DFT results

At the r²SCAN+rVV10 level, tetragonal (P42/nmc) Hf0.5Zr0.5O2 with Al on 6.25% of the cation sites and Cl on 3.12% of the anion sites (stress-free, one quasi-random Hf15Zr15Al2O62Cl2 cell) (remark: the tetragonal cell is distorted, and is tetragonal only on average; the cell is held, and may deform if free) shows a Z*(Al), mean of 3.06 e, a Z*(Hf), mean of 5.24 e, a Z*(Zr), mean of 5.36 e, a Z*(O), mean of -2.62 e and a Z*(Cl), mean of -1.18 e. According to harmonic transition-state theory on optB88-vdW//rev-vdW-DF2, the reaction Ir(C2H4)(Cp)* → Ir(Cp)* + C2H4* on Ir(100) (remark: the same calculation in rev-vdW-DF2 missed its lab check on barriers; close to its periodic image, so may depend on the cell's size) has a 300 °C reverse rate constant per site at unit coverages, log10(k/s⁻¹) of -0.6. According to DFT (r2SCAN), an O atom (bonded to 2 In and 1 Ga; 3.08 Å from the defect) at an O vacancy holding one H (charge -1; as H on metal; the missing O was bonded to 1 In and 2 Ga; nearest metals Ga at 1.6 Å, Ga at 1.6 Å, In at 2.3 Å, In at 3.4 Å and Ga at 3.6 Å) in amorphous ternary oxide containing indium and gallium in a mole ratio of 1 to 1 (remark: not checked against measurements; a learned potential made the glass; metals trap two of the electrons, and in HSE06 such forms are almost never as stable as charge +1; without the cell's charged background, about 0.2 eV higher per unit of positive charge; with the core hole its sign may differ) has an initial-state oxygen 1s core-electron binding energy minus its mean value in the film without defects of -0.20 eV and an O 1s binding energy shift in the initial-state approximation, relative to the same atom without the defect of -0.25 eV. At the r²SCAN+rVV10//rev-vdW-DF2 level, solid Os3(CO)10H2 (molecular crystal, space group P-1, 2 formula units per primitive cell) (remark: the same calculation in rev-vdW-DF2 missed its lab check on differences between like compounds) shows a static-lattice sublimation energy of 121.6 kJ/mol and a subl. enthalpy (298 K) of 116.7 kJ/mol. According to r²SCAN on HSE06 geometries, Ga-site Tc in beta-Ga2O3 (charge +1, spin 3/2, on the Ga site with 6 O at a mean 2.00 Å, about Cs symmetry, nucleus: Ga with 4 O at 1.82 to 1.86 Å, 3.38 Å from the atom with the most spin, mean of 2 alike, the higher in isotropic coupling's size of 2 such) (remark: the isotropic part lacks core polarization; in a test radical the isotropic part was over 25% off the all-electron value) has an isotropic hf interaction constant a of ⁶⁹Ga of 20.3 MHz and an anisotropic part (A∥ − a_iso)/2 of the ⁶⁹Ga hyperfine interaction of 1.31 MHz. According to PBEsol on r²SCAN geometries, a knocked-on aluminum atom in aluminum nitride (space group P63mc, No. 186) (wurtzite (B4), 4-fold coordinated by N, 192-atom box at 0 K, initial momentum tilted about 3° from [10-10] and 59° from the bond vector toward a neighbor, with the N atom 3.6 Å ahead lying 0.5 Å off the recoil axis, one simulation with 97.2 eV transferred to the struck atom) (remark: not checked against measurements) has a stored defect energy after relaxation of 10.87 eV. According to TASK, an O vacancy near the interface of SiO2 on Si(111) (0.6 Å into the amorphous SiO2 from interface 1, at a site bonded to 2 Si) (remark: one site in one model; one charge is only metastable; the same calculation in HSE06 missed its lab check) has an E(+2/+1) − EV, with EV of Si of -0.48 eV, an E(+2/0) − EV, with EV of Si of -0.83 eV and an E(+1/0) − EV, with EV of Si of -1.17 eV. At the HSE06 on r²SCAN geometries level, Pmc21 MgZnO2 doped with 1.3×10^21 cm^-3 W on Mg sites (6.25% substitution) (ordered (non-random) alloy, ordered array of neutral dopants, undoped-host r2SCAN cell, site point group Cs, SOC off) (remark: not checked against measurements; another form is close in energy, and other methods may prefer it) shows a mean energy of the lowest minority-spin W d level in the conduction band above the valence band edge of 5.91 eV, an E_min(W d, minority spin, CB) − E_VBM of 5.81 eV, a lowest minority-spin W d CB resonance, upper edge above Ev of 5.97 eV, a filling fraction of the lowest-lying minority-spin W d state in the conduction band of 0.0 % and a fraction on W of the lowest W d level in the minority-spin conduction band of 63 %. According to rev-vdW-DF2, the elementary step NiHCl(ads) + H(ads) → NiCl(ads) + H2(ads) on the Al-terminated (10-11) surface of Ni2Al3 (remark: this method puts whole depositions too far uphill) has a reaction energy relative to isolated adsorbed species, without coadsorbate interactions of 0.77 eV. At the hybrid DFT (HSE06) level, Sc incorporated on the Ge sublattice (Sc_Ge) in hexagonal germania (remark: not converged with the cell's size; less sure for a partly filled d or f shell; the host's gap may be too narrow; not checked against measurements) shows a (+/3+) transition level above the valence band of 1.45 eV and a (+/3+) transition level below the conduction band of 4.14 eV. At the PW6B95-D3(BJ)//ωB97X-D3(BJ) level, the gas-phase reaction TiH2I2 + H2 → TiH3I + HI (remark: the same calculation in ωB97M-V missed its lab check on transition metals' reaction enthalpies) shows a H(products) − H(reactants) at 298 K of 188.9 kJ/mol. At the HSE06 on r²SCAN geometries level, an O atom (bonded to 3 Ga and 1 Zn at 1.90 to 2.12 Å) in amorphous Ga-Zn oxide (Ga:Zn = 1:1) (defect-free, quenched sample 4) (remark: such values missed their lab check; a learned potential made the glass) shows a ¹⁷O quadrupole coupling constant (C_Q) of 3.16 MHz.